Computed values

| Compound | System | Method | Remark | Result |
|---|---|---|---|---|
| methylated amorphous SiO2 as a model for SiOCH, with 2.8 Si–CH3 nm⁻² and 1.4 OH nm⁻² | reaction O-H* + CoCp2 → O-Co(C5H5)* + CpH (CoCp2 = bis(cyclopentadienyl)cobalt) at a full inhibitor layer of acetic acid (bound by AcOH + OH* → C2H3O2* + H2O; 0.7 per nm²), slab cell with a surface area of 1.45 nm² | HSE06-D3(BJ)//r²SCAN+rVV10 | not checked against measurements; one patch of a glass that a learned potential made; the slab may have a lower form | adsorbed-product state energy with respect to the isolated reactants 0.36 eV |
| first intermediate in the cleavage of the Si–O bond of the SiO2 cluster model SiF3-OSiH3 by HCl in aqueous solution | 3 further explicit waters, etchant at 1 mol/L, its parts already together, associative path; at this point: adduct | ωB97M-V/SMD//B3LYP-D4 | - | bond order (Wiberg) of the Si–O linkage to the departing fragment 0.71; q_IAO(central Si) 2.04 e; q_IAO(leaving O) -1.03 e |